Calculated properties

[r2SCAN] Ba6Gd2Te3O18 (R-3m, rhombohedral): ρ = 6.82 g/cm^3, decomposition energy (negative if stable) = -36 meV/atom, E_coh per atom = 5.30 eV/atom
[r²SCAN+rVV10] Mg4HgCd2ZnSb16 (P1, triclinic): ρ = 5.08 g/cm^3, decomposition energy (negative if stable) = 62 meV/atom, E_coh per atom = 2.47 eV/atom
[r²SCAN+U+rVV10] BeCo2O4 (Pnma): ρ = 5.62 g/cm^3, decomposition energy (negative if stable) = 3 meV/atom
[r2SCAN] Ir2Si3 (P21/m, monoclinic): ρ = 10.72 g/cm^3, decomposition energy (negative if stable) = 74 meV/atom, E_coh per atom = 6.26 eV/atom, total density of states (TDOS) at EF = 0.14 per eV per atom